At the PBEsol level, the (11-20) surface plane of Rb2YScS4 in P-3m1 (7.8-Å-thick slab) shows an ionization potential (IP) of 4.46 eV.

At the HSE06 level, Pd3AgSe6 in R3 (remark: doubtful) shows an average DOS within approximately ±0.4 eV of the Fermi level of 0.329 states/eV per atom.

At the PBEsol level, Hf incorporated on the Mo sublattice in Ti2MoPd in P4/mmm (substitution level 1/8) shows an average DOS within approximately ±0.4 eV of the Fermi level of 0.781 states/eV per atom.

According to r²SCAN, Ba2ZrS2Te2 in I4/mmm has a V/N of 31.9 Å^3/atom.

According to AM05, GeSiCSn in Pmm2 has an average DOS within approximately ±0.4 eV of the Fermi level of 0.164 states/eV per atom.

According to PBEsol, phi-Mn3Al10 has an E_form of -0.25 eV/atom.

According to MS0, the (100) surface plane of TiWO3 in C2/m (10.4-Å-thick slab) has an average DOS within approximately ±0.2 eV of the Fermi level of 0.471 states/eV per atom.

At the r2SCAN+D3(BJ) level, Sn4SSe7 in Cm shows a mean interlayer d-spacing of 6.205 Å.

According to HSEsol, the (001) surface of PdNi4Cu4 in I4/mmm (3.5 Å film) has a net magnetic moment μ of 0.46 μB/atom.

According to PBEsol, the (110) surface plane of CaZrIr2 in P4/mmm (9.1-Å-thick slab) has a surface energy per unit area of 1.73 J m-2.

At the WC level, the (110) surface of Rb2Ni3S4 in Fmmm (5.0 Å film) shows an ionization potential (IP) of 2.58 eV.

According to PBEsol, a neutral As-on-Sb antisite (next to 3 Al and 1 Ga) in Ga3Al3As4Sb2 in P3m1 (48-atom host supercell, chemical potentials taken from the elemental phases) has an energy of formation of -0.72 eV.

According to r²SCAN, a neutral Ni monovacancy in double perovskite Bi2MnNiO6 in P21/c (calculated in a cell of 40 atoms) has an average outward breathing displacement of the defect's nearest neighbours of 0.114 Å and a largest host-atom relaxation distance of 0.299 Å.

According to PBEsol, Li2ZnSiS2Te2 in C2 has a mean electronic dielectric constant ε_∞ of 6.558 and a long-wavelength refractive index n_∞ averaged over polarisation directions of 2.561.

According to PET-OMat-S (machine-learned potential), NdRh2B2C in I4/mmm has a V/N of 12.8 Å^3/atom.

At the r2SCAN+rVV10 level, Zr incorporated on the Sc sublattice in ScNbAs in P4/nmm (substitution level 1/8) shows an energy of substitution of 0.04 eV.